We ran DFT (PBEsol) on the (1 0 0) surface of tetragonal ordered Ga0.2Al0.8P [I-4, No. 82] (4.4 Å thin film) (remark: doubtful: it includes the strain energy of another functional's geometry) and found that its surface energy γ is 1.27 J/m^2.
We ran DFT (PBEsol) on the (010) surface of TiW [Cmmm] (9.0 Å film) and found that its surface energy γ is 2.67 J/m^2.
When the (1 0 0) surface of monoclinic Ga2O3 (18.2 Å thin film) is calculated with DFT (r2SCAN) (remark: doubtful: it includes the strain energy of another functional's geometry), the surface energy γ is 0.73 J/m^2.
When the (1 1 1) surface of cubic AuPt3 [Pm-3m, No. 221] (4.6 Å thin film) is calculated with DFT (PBEsol) (remark: doubtful: it includes the strain energy of another functional's geometry), the surface energy γ is 1.77 J/m^2.
We ran PET-OMat-S (machine-learned potential) on the (1 1 0) surface of tetragonal NNb [I4_1md, No. 109] (5.1 Å thin film) and found that its surface energy γ is 2.54 J/m^2.
We ran RPBE on the (1 0 0) surface of tetragonal CMo2NTi2 [I-4m2, No. 119] (6.4 Å thin film) (remark: doubtful: it includes the strain energy of another functional's geometry) and found that its surface energy γ is 1.85 J/m^2.
When the (11-20) surface of hexagonal CFO3RbSr [P-6m2, No. 187] (10.5 Å thin film) is calculated with r2SCAN+D3(BJ), the surface energy γ is 0.60 J/m^2.
When the (0 0 1) surface of C49 Si2Zr (3.7 Å thin film) is calculated with PET-OMat-S (machine-learned potential), the surface energy γ is 1.52 J/m^2.
We ran PET-MAD-S 1.6 (machine-learned potential) on the (1 1 0) surface of thortveitite-type Cd2O7V2 (5.5 Å thin film) and found that its surface energy γ is 0.59 J/m^2.
We ran optB86b-vdW on the (11-20) surface of InGaNAs [P3m1] (5.6 Å film) (remark: doubtful: it includes the strain energy of another functional's geometry) and found that its surface energy γ is 0.78 J/m^2.
We ran DFT (PBEsol) on the (0 0 1) surface of orthorhombic Hf2N3Ti [Immm, No. 71] (9.4 Å thin film) and found that its surface energy γ is 3.12 J/m^2.
When the (10-10) surface of hexagonal Al2C3Cs3Nb [P-62m, No. 189] (5.4 Å thin film) is calculated with optB88-vdW, the surface energy γ is 0.71 J/m^2.
We ran DFT (LDA) on the (11-20) surface of trigonal AlAs2Ga2Sb [P3m1, No. 156] (6.2 Å thin film) (remark: doubtful: it includes the strain energy of another functional's geometry) and found that its surface energy γ is 0.75 J/m^2.
We ran DFT (LDA) on the (1 0 0) surface of tetragonal FeLiP [P4/nmm, No. 129] (9.1 Å thin film) (remark: doubtful: it includes the strain energy of another functional's geometry) and found that its surface energy γ is 1.96 J/m^2.
We ran DFT (PBEsol) on the (1 0 0) surface of tetragonal AsFeLi [P4/nmm, No. 129] (7.5 Å thin film) (remark: doubtful) and found that its surface energy γ is 1.61 J/m^2.
When the (0 0 1) surface of FeB-type SiTi [Pnma, No. 62] (5.0 Å thin film) is calculated with rev-vdW-DF2 (remark: doubtful: it includes the strain energy of another functional's geometry), the surface energy γ is 2.63 J/m^2.
When the (1 1 0) surface of monoclinic MoNi4Ti [C2/m, No. 12] (10.1 Å thin film) is calculated with PET-OMat-S (machine-learned potential), the surface energy γ is 2.57 J/m^2.
We ran PET-OMat-S (machine-learned potential) on the (1 1 0) surface of orthorhombic GeSSeSn [Pmc2_1, No. 26] (14.6 Å thin film) and found that its surface energy γ is 0.20 J/m^2.
We ran DFT (r2SCAN) on the (1 1 1) surface of cubic NiSi2 [Fm-3m, No. 225] (15.6 Å thin film) (remark: doubtful: it includes the strain energy of another functional's geometry) and found that its surface energy γ is 1.11 J/m^2.
We ran revPBE on the (1 1 0) surface of chalcopyrite CuInS2 [I-42d, No. 122] (7.9 Å thin film) (remark: doubtful: it includes the strain energy of another functional's geometry) and found that its surface energy γ is 0.30 J/m^2.
When the (11-20) surface of rhombohedral ordered HgS0.2Se0.8 [R3m, No. 160] (8.6 Å thin film) is calculated with WC (remark: doubtful: it includes the strain energy of another functional's geometry), the surface energy γ is 0.16 J/m^2.
When the (10-10) surface of trigonal C3Hf2Ti [P-3m1, No. 164] (5.5 Å thin film) is calculated with DFT (r2SCAN), the surface energy γ is 4.02 J/m^2.
When the (11-20) surface of rhombohedral BInP2 [R3m, No. 160] (5.4 Å thin film) is calculated with DFT (PBEsol), the surface energy γ is 0.21 J/m^2.
When the (1 0 0) surface of tetragonal CGe2Si3 [I-4m2, No. 119] (7.2 Å thin film) is calculated with DFT (PBE) (remark: doubtful: it includes the strain energy of another functional's geometry), the surface energy γ is 0.82 J/m^2.
We ran DFT (PBE) on the (100) surface of LiAgSe [P21] (12.3 Å film) (remark: doubtful: it includes the strain energy of another functional's geometry) and found that its surface energy γ is 0.26 J/m^2.
We ran DFT (r2SCAN) on the (11-20) surface of rhombohedral HgSeTeZn [R3m, No. 160] (6.5 Å thin film) and found that its surface energy γ is 0.27 J/m^2.
We ran DFT (r2SCAN) on the (0 1 0) surface of monoclinic PdPtSi [C2/m, No. 12] (3.9 Å thin film) (remark: doubtful: it includes the strain energy of another functional's geometry) and found that its surface energy γ is 1.48 J/m^2.
We ran DFT (PBE) on the (1 1 0) surface of MgO (11.9 Å thin film) (remark: doubtful: it includes the strain energy of another functional's geometry) and found that its surface energy γ is 2.33 J/m^2. When MgO (Fm-3m) is measured, the mean surface energy is 1 J/m² (298 K).
We ran PET-OMat-S (machine-learned potential) on the (0 1 0) surface of orthorhombic CoNiPt [Imm2, No. 44] (8.9 Å thin film) and found that its surface energy γ is 2.27 J/m^2.
We ran PET-OMAD-S (machine-learned potential) on the (0 1 0) surface of monoclinic As3Ga2In2Sb [Cm, No. 8] (8.5 Å thin film) and found that its surface energy γ is 0.48 J/m^2.
When the (1 1 0) surface of B3 AlP (9.7 Å thin film) is calculated with PBE+D3 (remark: doubtful: it includes the strain energy of another functional's geometry), the surface energy γ is 1.11 J/m^2.
We ran MACE-MPA-0 (machine-learned potential) on the (1 0 0) surface of orthorhombic CoCuO4 [Cmmm, No. 65] (12.1 Å thin film) and found that its surface energy γ is 0.63 J/m^2.